First-principles data

## MgSc2Pt2 (P4/mbm), (100) surface, 14.9 Å film
DFT (PBEsol) results
remark: doubtful
DOS near E_F (about ±0.2 eV): 0.832 states/eV per atom

## intermetallic RuCo₂Al₃ (P4/mmm, #123), (110) surface plane, 4.1 Å film
hybrid DFT (HSE06) results
remark: doubtful: the cells may be in different spin or electronic states, so their differences needn't come from the stated change
DOS near E_F (about ±0.2 eV): 0.292 states/eV per atom

## intermetallic TiTa₈ (I4/mmm, #139)
vdW-DF results
DOS near E_F (about ±0.2 eV): 1.516 states/eV per atom

## Pd2Te, (001) film, about 12 Å thick
DFT-LDA results
DOS near E_F (about ±0.2 eV): 0.572 states/eV per atom

## orthorhombic palladium monogermanide, (110) surface plane, 4.5 Å film
SOGGA results
remark: doubtful: the average over energy may be far from the value at the Fermi level itself, and can even change the other way
DOS near E_F (about ±0.2 eV): 0.447 states/eV per atom

## intermetallic TaPd₆Cu₅, (010)-cut slab, about 12 Å thick ({110} on the underlying tetragonal axes), with Ni for the outermost Cu
DFT-LDA results
DOS near E_F (about ±0.2 eV): 0.773 states/eV per atom
spin polarisation in the vicinity of the Fermi level: -29.86 %
maximum local spin moment: 0.411 Bohr magnetons

## intermetallic HfIrCoAl (F4̄3m, #216), (110) surface plane, 6.5 Å film
DFT (PBEsol) results
DOS near E_F (about ±0.2 eV): 0.662 states/eV per atom
maximum local spin moment: 0.000 Bohr magnetons

## SrMg₂PtSi (strontium magnesium platinum silicide) (I4mm, #107)
SCAN+rVV10 results
DOS near E_F (about ±0.2 eV): 0.381 states/eV per atom

## intermetallic CaMgAu₄In₂ (R3̄m, #166)
SG4 results
DOS near E_F (about ±0.2 eV): 0.312 states/eV per atom

## V₄Au₂CN (P3̄m1, #164)
r2SCAN-L results
DOS near E_F (about ±0.2 eV): 0.660 states/eV per atom

## Ti₂In₂N (titanium indium nitride) (R3̄m, #166), (112̄0) surface plane, 9.4 Å film
DFT (PBEsol) results
DOS near E_F (about ±0.2 eV): 0.557 states/eV per atom

## WPd2 (Immm), (100) surface, 4.1 Å film
hybrid DFT (HSE06) results
remark: doubtful
DOS near E_F (about ±0.2 eV): 0.861 states/eV per atom